{"formula": "SrO2", "sg": "Cmcm", "case": "+0.75% uniaxial strain along [001]", "xc": "r2SCAN", "length of lattice vector a [angstrom]": 5.138, "lattice constant b [angstrom]": 8.263, "unit-cell parameter c [angstrom]": 4.930, "ρ [g/cc]": 3.796, "avg. NN distance rNN [angstrom]": 1.829, "shortest bond length from O to its first coordination sphere [angstrom]": 1.496, "measured": "unstrained SrO2 (tetragonal, I4/mmm): density = 4.78 g/cm³ (298 K)"}
{"formula": "MoRu₃", "sg": "P6₃/mmc", "xc": "r2SCAN", "length of lattice vector a [angstrom]": 5.460, "unit-cell parameter c [angstrom]": 4.328, "ρ [g/cc]": 11.86, "avg. NN distance rNN [angstrom]": 2.677, "minimum Ru–neighbor distance d_min [angstrom]": 2.677}
{"formula": "HfNi₂Si₂", "sg": "I4/mmm", "case": "at 10 GPa", "xc": "r2SCAN", "length of lattice vector a [angstrom]": 3.655, "unit-cell parameter c [angstrom]": 9.520, "ρ [g/cc]": 9.191, "avg. NN distance rNN [angstrom]": 2.336}
{"formula": "NbO", "sg": "Pm-3m", "case": "[111] axis strained uniaxially by -0.5%", "xc": "r2SCAN", "length of lattice vector a [angstrom]": 4.215, "ρ [g/cc]": 7.243, "avg. NN distance rNN [angstrom]": 2.108, "shortest bond length from O to its first coordination sphere [angstrom]": 2.108, "longest O bond length in the first coordination shell [angstrom]": 2.108, "mean ε_trans [%]": 0.150, "measured": "unstrained NbO (cubic, Pm-3m): a = 4.211 Å, density = 7.3 g/cm³ (theoretical density)"}
{"formula": "ZnO", "sg": "P3m1", "case": "+1.2% (0001) biaxial strain", "xc": "HSE06", "length of lattice vector a [angstrom]": 3.277, "unit-cell parameter c [angstrom]": 13.01, "ρ [g/cc]": 5.584, "avg. NN distance rNN [angstrom]": 1.987, "shortest bond length from Zn to its first coordination sphere [angstrom]": 1.983, "longest Zn bond length in the first coordination shell [angstrom]": 1.990, "measured": "unstrained ZnO (P63mc): density = 5.61 g/cm³ (bulk)"}
{"formula": "CaPtN", "sg": "P4₂/mmc", "xc": "r2SCAN", "length of lattice vector a [angstrom]": 3.780, "unit-cell parameter c [angstrom]": 7.052, "ρ [g/cc]": 8.211, "avg. NN distance rNN [angstrom]": 2.122, "shortest bond length from N to its first coordination sphere [angstrom]": 1.890, "longest N bond length in the first coordination shell [angstrom]": 1.890}
{"formula": "TlInS₂", "sg": "R3m", "xc": "r2SCAN", "length of lattice vector a [angstrom]": 3.857, "unit-cell parameter c [angstrom]": 22.58, "ρ [g/cc]": 6.566, "avg. NN distance rNN [angstrom]": 2.779}
{"formula": "ScAlPAs", "sg": "R3m", "xc": "r2SCAN", "length of lattice vector a [angstrom]": 4.076, "unit-cell parameter c [angstrom]": 40.74, "ρ [g/cc]": 3.023, "avg. NN distance rNN [angstrom]": 2.471, "shortest bond length from P to its first coordination sphere [angstrom]": 2.374, "longest P bond length in the first coordination shell [angstrom]": 2.574}
{"formula": "Nb₄Mo₃Pt", "sg": "Pmmm", "case": "+3% (001) biaxial strain", "xc": "r2SCAN", "length of lattice vector a [angstrom]": 3.358, "lattice constant b [angstrom]": 4.691, "unit-cell parameter c [angstrom]": 8.722, "ρ [g/cc]": 10.33, "avg. NN distance rNN [angstrom]": 2.734, "shortest bond length from Pt to its first coordination sphere [angstrom]": 2.788}
{"formula": "Nb4Ni4SiGe3", "sg": "I4mm", "case": "+0.75% uniaxial strain along [110]", "xc": "r2SCAN", "length of lattice vector a [angstrom]": 5.108, "unit-cell parameter c [angstrom]": 12.96, "ρ [g/cc]": 8.371, "avg. NN distance rNN [angstrom]": 2.435, "shortest bond length from Ge to its first coordination sphere [angstrom]": 2.355, "longest Ge bond length in the first coordination shell [angstrom]": 2.696}
{"formula": "MgSiN₂", "sg": "Cm", "xc": "r2SCAN", "length of lattice vector a [angstrom]": 10.12, "lattice constant b [angstrom]": 3.017, "unit-cell parameter c [angstrom]": 5.624, "ρ [g/cc]": 3.142, "avg. NN distance rNN [angstrom]": 1.796, "β (conventional cell) [degrees]": 98.34, "measured": "MgSiN2 (Pna21): density = 3.12 g/cm³ (X-ray density, X-ray powder diffraction)"}
{"formula": "zinc-blende BeO", "xc": "r2SCAN", "length of lattice vector a [angstrom]": 3.801, "ρ [g/cc]": 3.024, "avg. NN distance rNN [angstrom]": 1.646, "minimum Be–neighbor distance d_min [angstrom]": 1.646, "measured": "BeO (alpha, hexagonal, P63mc): density = 3 g/cm³"}
{"formula": "ScSbO₄", "sg": "Cmmm", "case": "-1% (010) biaxial strain", "xc": "r2SCAN", "length of lattice vector a [angstrom]": 6.545, "lattice constant b [angstrom]": 6.913, "unit-cell parameter c [angstrom]": 3.107, "ρ [g/cc]": 5.450, "avg. NN distance rNN [angstrom]": 1.982, "shortest bond length from O to its first coordination sphere [angstrom]": 1.932}
{"formula": "Co₂NiAl", "sg": "P4/mmm", "xc": "r2SCAN", "length of lattice vector a [angstrom]": 3.428, "unit-cell parameter c [angstrom]": 3.830, "ρ [g/cc]": 7.507, "avg. NN distance rNN [angstrom]": 2.424, "shortest bond length from Ni to its first coordination sphere [angstrom]": 2.424, "longest Ni bond length in the first coordination shell [angstrom]": 2.570}
{"formula": "ordered In₀.₆Ga₀.₄P₀.₈As₀.₂", "sg": "Imm2", "case": "-0.5% (001) biaxial strain", "xc": "HSE06", "length of lattice vector a [angstrom]": 4.043, "lattice constant b [angstrom]": 4.053, "unit-cell parameter c [angstrom]": 29.15, "ρ [g/cc]": 4.747, "avg. NN distance rNN [angstrom]": 2.462, "shortest bond length from In to its first coordination sphere [angstrom]": 2.532}
{"formula": "L12 CrPd₃", "sg": "Pm-3m", "xc": "r2SCAN", "length of lattice vector a [angstrom]": 3.894, "ρ [g/cc]": 10.44, "avg. NN distance rNN [angstrom]": 2.753, "shortest bond length from Pd to its first coordination sphere [angstrom]": 2.753, "longest Pd bond length in the first coordination shell [angstrom]": 2.753}